{"compound": "fluorine-terminated m-HfO2(-111) with a F surface density of 18.3 nm⁻²", "system": "ligand transfer F* + HCl → Cl* + HF, which hands Cl to a top Hf atom (originally bonded to 5 F and 3 O), 1.31 nm² surface cell", "method": "r2SCAN+rVV10", "remark": "the ligand ends on another atom; the starting site has a lower form; the surface is metastable, as it has a lower form", "Cl-Hf distance in the product between the atoms that were meant to bond [Å]": 4.30}